Computed values

- antimonselite (Sb2Se3), interstitial C, each chemical potential set to the energy per atom of the pure element: rev-vdW-DF2 with HSE06 band edges (remark: a lower state may be missing; not checked against measurements) formation energy for E_F in the middle of the band gap 3.14 eV, most stable charge state with the Fermi level at midgap -2 e
- ZrSiO4 in I41/amd, Ba on Si's site, with the pure elements as reservoirs: rev-vdW-DF2 with HSE06 band edges (remark: not converged with the cell's size; not checked against measurements) formation energy for E_F in the middle of the band gap 8.17 eV, most stable charge state with the Fermi level at midgap -2 e
- zinc blende GaP in F-43m, Rh atom occupying a Ga lattice site, each chemical potential set to the energy per atom of the pure element: rev-vdW-DF2 with HSE06 band edges (remark: not checked against measurements) formation energy for E_F in the middle of the band gap 1.43 eV, most stable charge state with the Fermi level at midgap 0.00 e
- InAlP2 in P-4m2, Hf on In's site, with the pure elements as reservoirs: r2SCAN with HSE06 band edges (remark: not checked against measurements) formation energy for E_F in the middle of the band gap -0.19 eV, most stable charge state with the Fermi level at midgap 1 e
- orthorhombic ZrPbO3 in Pbam, N atom occupying an O lattice site, 4f site, 2 Zr neighbours at a mean 2.05 Å, elemental reservoirs: r2SCAN with HSE06 band edges (remark: not checked against measurements) formation energy for E_F in the middle of the band gap 4.37 eV, most stable charge state with the Fermi level at midgap -1 e
- GaAl3P4 in P-43m, interstitial O, an ordered alloy, with the pure elements as reservoirs: rev-vdW-DF2 with HSE06 band edges (remark: a lower state may be missing; not checked against measurements) formation energy for E_F in the middle of the band gap -1.72 eV, most stable charge state with the Fermi level at midgap 0.00 e
- cubic Zn3MgSe4 in P-43m, Ir atom occupying a Mg lattice site, ordered alloy, elemental reference states for all atomic chemical potentials: DFT-HSE06 (remark: a hybrid suits this metal reservoir poorly; not checked against measurements) formation energy for E_F in the middle of the band gap 4.28 eV, most stable charge state with the Fermi level at midgap 0.00 e, formation energy in the +2 charge state with the Fermi level at the valence band maximum 3.13 eV, formation energy in the +1 charge state with the Fermi level at the valence band maximum 3.42 eV, formation energy in the 0 charge state with the Fermi level at the valence band maximum 4.28 eV, formation energy in the -1 charge state with the Fermi level at the valence band maximum 6.61 eV
- cubic AlGa3P4 in P-43m, Pb atom occupying a Ga lattice site, ordered alloy, elemental reference states for all atomic chemical potentials: DFT-HSE06 (remark: not checked against measurements) formation energy for E_F in the middle of the band gap 2.21 eV, most stable charge state with the Fermi level at midgap 1 e, formation energy in the +1 charge state with the Fermi level at the valence band maximum 1.06 eV, formation energy in the 0 charge state with the Fermi level at the valence band maximum 2.76 eV, formation energy in the -1 charge state with the Fermi level at the valence band maximum 4.80 eV
- YAG (Al5Y3O12), Ir atom occupying an Y lattice site, each chemical potential set to the energy per atom of the pure element: rev-vdW-DF2 with HSE06 band edges (remark: not checked against measurements) formation energy for E_F in the middle of the band gap 11.07 eV, most stable charge state with the Fermi level at midgap 0.00 e
- cubic Al3InP4 in P-43m, interstitial Zn, ordered alloy, elemental reference states for all atomic chemical potentials: DFT-HSE06 (remark: a lower state may be missing; not checked against measurements) formation energy for E_F in the middle of the band gap 1.85 eV, most stable charge state with the Fermi level at midgap 2 e, formation energy in the +2 charge state with the Fermi level at the valence band maximum -0.55 eV, formation energy in the +1 charge state with the Fermi level at the valence band maximum 1.18 eV, formation energy in the 0 charge state with the Fermi level at the valence band maximum 3.07 eV
- zinc blende CdTe in F-43m, P atom occupying a Te lattice site, each chemical potential set to the energy per atom of the pure element: r2SCAN+rVV10 with HSE06 band edges (remark: not checked against measurements) formation energy for E_F in the middle of the band gap 1.29 eV, most stable charge state with the Fermi level at midgap -1 e
- zinc blende BP, Er atom occupying a B lattice site, each chemical potential set to the energy per atom of the pure element: DFT-HSE06 (remark: not converged with the cell's size; the guest's 4f shell is frozen; not checked against measurements) formation energy for E_F in the middle of the band gap 5.26 eV, most stable charge state with the Fermi level at midgap 0.00 e, formation energy in the +1 charge state with the Fermi level at the valence band maximum 4.97 eV, formation energy in the 0 charge state with the Fermi level at the valence band maximum 5.26 eV
- monoclinic BiSbTe3 in P2/m, P atom occupying a Bi lattice site, ordered alloy, elemental reference states for all atomic chemical potentials: rev-vdW-DF2 with HSE06 band edges (remark: an unsure finite-size correction; not checked against measurements) formation energy for E_F in the middle of the band gap 1.05 eV, most stable charge state with the Fermi level at midgap 0.00 e
- HfZrO4 in P-1, Ce on Hf's site, an ordered alloy, with the pure elements as reservoirs: r2SCAN with HSE06 band edges (remark: not checked against measurements) formation energy for E_F in the middle of the band gap 1.12 eV, most stable charge state with the Fermi level at midgap 0.00 e
- cubic Al4Sb3As in P-43m, Na atom occupying an Al lattice site, ordered alloy, elemental reference states for all atomic chemical potentials: DFT-HSE06 (remark: not checked against measurements) formation energy for E_F in the middle of the band gap 1.90 eV, most stable charge state with the Fermi level at midgap -2 e, formation energy in the -1 charge state with the Fermi level at the valence band maximum 2.66 eV, formation energy in the -2 charge state with the Fermi level at the valence band maximum 3.32 eV
- cubic CaF2, Sr atom occupying a Ca lattice site, each chemical potential set to the energy per atom of the pure element: rev-vdW-DF2 with HSE06 band edges (remark: not checked against measurements) formation energy for E_F in the middle of the band gap 0.25 eV, most stable charge state with the Fermi level at midgap 0.00 e
- rock-salt PbSe in Fm-3m, Si on Pb's site, with the pure elements as reservoirs: rev-vdW-DF2 with HSE06 band edges (remark: not checked against measurements) formation energy for E_F in the middle of the band gap 1.55 eV, most stable charge state with the Fermi level at midgap 0.00 e
- monoclinic As2Se3 in P21/c, interstitial Ar, with the pure elements as reservoirs: DFT-HSE06 (remark: a lower state may be missing; not checked against measurements) formation energy for E_F in the middle of the band gap 2.08 eV, most stable charge state with the Fermi level at midgap 0.00 e, formation energy in the 0 charge state with the Fermi level at the valence band maximum 2.08 eV, formation energy in the -2 charge state with the Fermi level at the valence band maximum 5.50 eV
- cubic BAs in F-43m, interstitial Pt, each chemical potential set to the energy per atom of the pure element: rev-vdW-DF2 with HSE06 band edges (remark: a lower state may be missing; not checked against measurements) formation energy for E_F in the middle of the band gap 5.48 eV, most stable charge state with the Fermi level at midgap 0.00 e
- rhombohedral YOF, Nb atom occupying an Y lattice site, optimal growth conditions for doping, Nb at 0 eV and Y at -3.25 eV on a chemical-potential scale where the pure elements are 0: r2SCAN with HSE06 band edges (remark: not checked against measurements) formation energy for E_F in the middle of the band gap 0.36 eV
- tetragonal AlGaSb2 in P-4m2, Pb atom occupying a Ga lattice site, ordered alloy, elemental reference states for all atomic chemical potentials: DFT-HSE06 (remark: not checked against measurements) formation energy for E_F in the middle of the band gap 1.28 eV, most stable charge state with the Fermi level at midgap 1 e, formation energy in the +1 charge state with the Fermi level at the valence band maximum 0.74 eV
- zinc blende ZnS in F-43m, In atom occupying a Zn lattice site, each chemical potential set to the energy per atom of the pure element: r2SCAN with HSE06 band edges (remark: not checked against measurements) formation energy for E_F in the middle of the band gap 0.76 eV, most stable charge state with the Fermi level at midgap 1 e
- cubic Al8SbAs7 in F-43m, W atom occupying an Al lattice site, ordered-alloy host, Wyckoff position 16e, coordinated by 3 As and 1 Sb (mean bond length 2.49 Å), elemental reservoirs: DFT-HSE06 (remark: a hybrid suits this metal reservoir poorly; not checked against measurements) formation energy for E_F in the middle of the band gap 3.91 eV, most stable charge state with the Fermi level at midgap 1 e, formation energy in the +1 charge state with the Fermi level at the valence band maximum 3.08 eV, formation energy in the 0 charge state with the Fermi level at the valence band maximum 4.25 eV
- monoclinic WO3 in P21/c, interstitial F, each chemical potential set to the energy per atom of the pure element: DFT-HSE06 (remark: a lower state may be missing; the guest may have taken a host atom's site; not checked against measurements) formation energy for E_F in the middle of the band gap -0.23 eV
- tetragonal Al2SbAs in P-4m2, Li atom occupying an Al lattice site, ordered alloy, elemental reference states for all atomic chemical potentials: r2SCAN+rVV10 with HSE06 band edges (remark: not checked against measurements) formation energy for E_F in the middle of the band gap 1.01 eV, most stable charge state with the Fermi level at midgap -1 e
- stibnite Sb2S3 in Pnma, O atom occupying a S lattice site, substitutional on Wyckoff site 4c, surrounded by 3 antimony atoms at a mean 2.63 Å, atoms taken from and returned to the pure elements: rev-vdW-DF2 with HSE06 band edges (remark: a lower state may be missing; not checked against measurements) formation energy for E_F in the middle of the band gap -1.19 eV, most stable charge state with the Fermi level at midgap 0.00 e
- monoclinic Al7GaN8 in Cm, Ag atom occupying a Ga lattice site, ordered alloy, elemental reference states for all atomic chemical potentials: r2SCAN with HSE06 band edges + a polaron self-interaction correction (remark: not converged with the cell's size; not checked against measurements) formation energy for E_F in the middle of the band gap 5.51 eV, most stable charge state with the Fermi level at midgap -1 e
- anosovite-type Ta3N5, Re atom occupying a Ta lattice site, Wyckoff position 8f, coordinated by 6 N at 2.09 Å on average, all Δμ = 0: DFT-HSE06 (remark: a hybrid suits this metal reservoir poorly; not checked against measurements) formation energy for E_F in the middle of the band gap 3.79 eV, most stable charge state with the Fermi level at midgap 2 e, formation energy in the +2 charge state with the Fermi level at the valence band maximum 1.52 eV, formation energy in the +1 charge state with the Fermi level at the valence band maximum 2.87 eV, formation energy in the 0 charge state with the Fermi level at the valence band maximum 4.56 eV, formation energy in the -1 charge state with the Fermi level at the valence band maximum 6.58 eV
- B-Nb2O5, La atom occupying a Nb lattice site, each chemical potential set to the energy per atom of the pure element: r2SCAN with HSE06 band edges (remark: not converged with the cell's size; not checked against measurements) formation energy for E_F in the middle of the band gap 1.96 eV, most stable charge state with the Fermi level at midgap -2 e
- rhombohedral AlLaO3, Be atom occupying a La lattice site, each chemical potential set to the energy per atom of the pure element: rev-vdW-DF2 with HSE06 band edges (remark: not checked against measurements) formation energy for E_F in the middle of the band gap 5.15 eV, most stable charge state with the Fermi level at midgap -1 e
- cubic Zn4SeS3 in P-43m, Pd atom occupying a Zn lattice site, ordered alloy, elemental reference states for all atomic chemical potentials: rev-vdW-DF2 with HSE06 band edges (remark: not checked against measurements) formation energy for E_F in the middle of the band gap 2.67 eV, most stable charge state with the Fermi level at midgap -1 e
- Al7BN8 in Cm, interstitial Mn, an ordered alloy, with the pure elements as reservoirs: DFT-HSE06 (remark: a lower state may be missing; a hybrid suits this metal reservoir poorly; not checked against measurements) formation energy for E_F in the middle of the band gap 2.12 eV, most stable charge state with the Fermi level at midgap 1 e, formation energy in the +3 charge state with the Fermi level at the valence band maximum -3.03 eV, formation energy in the +2 charge state with the Fermi level at the valence band maximum -2.40 eV, formation energy in the +1 charge state with the Fermi level at the valence band maximum -0.40 eV, formation energy in the -1 charge state with the Fermi level at the valence band maximum 6.69 eV